Calculations on Al(Me-amd)(CH3) adsorbed on Al-terminated θ-CuAl2(001) (Me-amd: N,N'-dimethylacetamidinate) with rev-vdW-DF2 yield a work function change on adsorption (one adsorbate per 1.46 nm²) of -0.34 eV and a highest harmonic wavenumber of the adsorbate of 3012 cm-1.
With r²SCAN+rVV10, we obtain for CF2 adsorbed on bare Al(111) (coverage 0.91 per nm², intact) (remark: at best metastable, as a reacted form is lower in r2SCAN+rVV10) a work function change on adsorption of 0.39 eV.
With r²SCAN+rVV10, we obtain for N2 adsorbed on bare Ti(0001) (coverage 0.84 per nm², intact) (remark: the slab's magnetism is unchecked; the slab's magnetism is probably much exaggerated) a work function change on adsorption of 0.12 eV and a magnitude of the adsorbate's Hirshfeld spin moment of 0.01 μB.
With rev-vdW-DF2, we obtain for Al(acac)I adsorbed on Al/Sc-terminated Al3Sc(111) (acac: acetylacetonate) (remark: some starts fell apart, so it may be short-lived) a work function change on adsorption (one adsorbate per 1.16 nm²) of -0.51 eV and a highest harmonic wavenumber of the adsorbate of 3069 cm-1.